[VASP (PBEsol with hybrid band edges)] BAs, doped with 10^18.84 cm⁻³ Be, grown at 900 °C with anion share 0.15 and 10^−3 bar of hydrogen, annealed at 900 °C (remark: an upper limit): log₁₀ of the charge carried by compensating defects in e per cm³ = 12
[HSE (33% exact exchange) defect energies in mass action] GaP doped to 10^15.3 cm⁻³ with beryllium, grown at 600 °C in 10^−1 bar of hydrogen with the anion chemical potential a fraction 0.57 of the way from the anion-poor to the anion-rich limit, and subsequently annealed at 550 °C (remark: an upper limit): log₁₀ of the charge carried by compensating defects in e per cm³ = 12
[HSE (25% exact exchange in Si, 33% in Ge) defect energies in mass action] crystal of germanium grown at 700 °C with gallium impurities at a density of 10^20.05 cm⁻³ (remark: an upper limit): log₁₀ of the charge carried by compensating defects in e per cm³ = 12
[our DFT code (r2SCAN)] ZnTe with 3% MgTe, doped with 10^18.3 cm⁻³ P, grown at 1000 °C with anion share 0.55 and 10^0 bar of hydrogen, annealed at 450 °C (remark: an upper limit): log₁₀ of the charge carried by compensating defects in e per cm³ = 12
[VASP (PBEsol)] WSe2 doped to 10^17.1 cm⁻³ with arsenic, grown at 600 °C in 10^−3.5 bar of hydrogen with the anion chemical potential a fraction 1 of the way from the anion-poor to the anion-rich limit, and subsequently annealed at 425 °C (remark: an upper limit): log₁₀ of the charge carried by compensating defects in e per cm³ = 12
[VASP (PBEsol)] ZnTe, doped with 10^17.5 cm⁻³ P, grown at 500 °C with anion share 0 and 10^−1 bar of hydrogen, annealed at 450 °C (remark: an upper limit): log₁₀ of the charge carried by compensating defects in e per cm³ = 12
[our DFT code (r2SCAN)] GeO2, doped with 10^15.3 cm⁻³ Al, grown at 1300 °C with anion share 1 and 10^0 bar of hydrogen, annealed at 775 °C (remark: hydrogen from H2 or its compound with the anion, whichever gives it the lower chemical potential; an upper limit): log₁₀ of the charge carried by compensating defects in e per cm³ = 12
[VASP (PBEsol with hybrid band edges)] CuGaO2:Zn ([Zn] = 10^18.5 cm⁻³, growth temperature 900 °C, anion share 0.4, Cu share 1): log₁₀ of the charge carried by compensating defects in e per cm³ = 17
[our DFT code (r2SCAN)] WSe2 containing 10^20.55 Nb atoms/cm³, grown at 1100 °C and anion richness 0.7 (0 = anion-poor, 1 = anion-rich) (remark: an upper limit): log₁₀ of the charge carried by compensating defects in e per cm³ = 12
[HSE (25% exact exchange in Si, 33% in Ge) defect energies with mass action] Si, doped with 10^19.95 cm⁻³ B, grown at 1200 °C (remark: an upper limit): log₁₀ of the charge carried by compensating defects in e per cm³ = 12
[VASP (PBEsol)] Al-doped 4H-SiC (10^17.6 cm⁻³) grown at 1200 °C with an anion share of 1 (remark: an upper limit): log₁₀ of the charge carried by compensating defects in e per cm³ = 12
[VASP (PBEsol with hybrid band edges)] SnS, doped with 10^18.7 cm⁻³ Na, grown at 300 °C with anion share 1 and 10^0 bar of hydrogen, annealed at 250 °C (remark: hydrogen from H2 or its compound with the anion, whichever gives it the lower chemical potential; an upper limit): log₁₀ of the charge carried by compensating defects in e per cm³ = 12
[VASP (PBEsol with hybrid band edges)] WS2, doped with 10^20.55 cm⁻³ Ta, grown at 1100 °C with anion share 0.7 (remark: an upper limit): log₁₀ of the charge carried by compensating defects in e per cm³ = 12
[VASP (PBEsol with hybrid band edges)] diamond (C) synthesized at 1700 °C with boron doping at a level of 10^17.3 cm⁻³ (remark: an upper limit): log₁₀ of the charge carried by compensating defects in e per cm³ = 12
[our DFT code (r2SCAN)] Cu2O, doped with 10^17.7 cm⁻³ Na, grown at 650 °C with anion share 0.5 and 10^0 bar of hydrogen, annealed at 500 °C (remark: hydrogen from H2 or its compound with the anion, whichever gives it the lower chemical potential): log₁₀ of the charge carried by compensating defects in e per cm³ = 14.23
[VASP (PBEsol)] CuGaSe2 grown in a hydrogen ambient (10^−2 bar, 900 °C, anion share 1, Cu share 1) with Be at a doping level of 10^17.9 cm⁻³ and given a post-growth anneal at 400 °C: log₁₀ of the charge carried by compensating defects in e per cm³ = 19.82, thermodynamic supersaturation = -0.708 eV
[VASP (PBEsol)] GaAs containing 10^16.5 Be atoms/cm³, grown at 480 °C and anion richness 0.8 (0 = anion-poor, 1 = anion-rich) (remark: an upper limit): log₁₀ of the charge carried by compensating defects in e per cm³ = 12
[VASP (PBEsol)] MoSe2 containing 10^20.7 Ta atoms/cm³, grown at 900 °C and anion richness 0.8 (0 = anion-poor, 1 = anion-rich) (remark: an upper limit): log₁₀ of the charge carried by compensating defects in e per cm³ = 12
[HSE (33% exact exchange) defect energies in mass action] GaAs, doped with 10^18 cm⁻³ Zn, grown at 520 °C with anion share 0.5 (remark: an upper limit): log₁₀ of the charge carried by compensating defects in e per cm³ = 12
[HSE06 defect energies with mass action] tantalum-doped MoS2 containing 25 mol% WS2, with a dopant concentration of 10^20.6 cm⁻³, after growth in 10^−4 bar of hydrogen at 1100 °C and anion share 0.6 followed by annealing at 675 °C (remark: hydrogen from H2 or its compound with the anion, whichever gives it the lower chemical potential; an upper limit): log₁₀ of the charge carried by compensating defects in e per cm³ = 12
[our DFT code (r2SCAN)] niobium-doped MoS2 containing 10 mol% WS2, with a dopant concentration of 10^20.5 cm⁻³, after growth in 10^−2 bar of hydrogen at 800 °C and anion share 1 followed by annealing at 500 °C (remark: hydrogen from H2 or its compound with the anion, whichever gives it the lower chemical potential; an upper limit): log₁₀ of the charge carried by compensating defects in e per cm³ = 12
[HSE (25% exact exchange in Si, 33% in Ge) defect energies with mass action] crystal of silicon grown at 775 °C with boron impurities at a density of 10^20.02 cm⁻³ (remark: an upper limit): log₁₀ of the charge carried by compensating defects in e per cm³ = 12
[our DFT code (r2SCAN)] CuGaS2:Be ([Be] = 10^19.5 cm⁻³, growth temperature 600 °C, anion share 1, Cu share 1): log₁₀ of the charge carried by compensating defects in e per cm³ = 15.51, thermodynamic supersaturation = -0.296 eV
[VASP (PBEsol with hybrid band edges)] CuAlO2:Mg ([Mg] = 10^16.6 cm⁻³, growth temperature 880 °C, anion share 1, Cu share 1): log₁₀ of the charge carried by compensating defects in e per cm³ = 17.2, log₁₀ solid solubility (cm⁻³) = 19.98, thermodynamic supersaturation = -0.857 eV
[HSE06 defect energies in mass action] 4H-SiC:Al,Sn ([Al] = 10^17.5 cm⁻³, [Sn] = 10^17.2 cm⁻³, growth temperature 1700 °C, anion share 1) (remark: an upper limit): log₁₀ of the charge carried by compensating defects in e per cm³ = 12
[VASP (PBEsol)] SnSe containing 10^15 Ag atoms/cm³, grown at 300 °C and anion richness 1 (0 = anion-poor, 1 = anion-rich) (remark: an upper limit): log₁₀ of the charge carried by compensating defects in e per cm³ = 12
[our DFT code (r2SCAN)] MoTe2, doped with 10^20.6 cm⁻³ Nb, grown at 800 °C with anion share 0.3 (remark: an upper limit): log₁₀ of the charge carried by compensating defects in e per cm³ = 12
[VASP (PBEsol)] Ga-doped 4H-SiC (10^17 cm⁻³) grown at 1425 °C with an anion share of 0.8 (remark: an upper limit): log₁₀ of the charge carried by compensating defects in e per cm³ = 12
[our DFT code (r2SCAN)] GaSb containing 10^18.77 Zn atoms/cm³, grown at 520 °C and anion richness 0.5 (0 = anion-poor, 1 = anion-rich) (remark: an upper limit): log₁₀ of the charge carried by compensating defects in e per cm³ = 12
[VASP (PBEsol)] BAs, doped with 10^19 cm⁻³ Be, grown at 900 °C with anion share 0.4 (remark: an upper limit): log₁₀ of the charge carried by compensating defects in e per cm³ = 12
[our DFT code (r2SCAN)] GaAs containing 10^19.3 Zn atoms/cm³, grown at 480 °C and anion richness 0.7 (0 = anion-poor, 1 = anion-rich) (remark: an upper limit): log₁₀ of the charge carried by compensating defects in e per cm³ = 12
[HSE (25% exact exchange in Si, 33% in Ge) defect energies in mass action] crystal of silicon grown at 950 °C with gallium impurities at a density of 10^19.1 cm⁻³ (remark: an upper limit): log₁₀ of the charge carried by compensating defects in e per cm³ = 12